DFT results

Within HSE06, Zr substituting for Y in YTlSeTe (R3m) (1 in 7) (remark: doubtful) is found to have a calculated largest spacing between adjacent energy levels near the Fermi level of 0.544 eV.